DFT results

With r2SCAN, we obtain for Zn₂Sn₂BiP₂As in C2 a formation energy per atom of -0.14 eV atom⁻¹. With optB88-vdW, we obtain for Rb2AuAgS2 in C2/m a formation energy per atom of -0.84 eV atom⁻¹.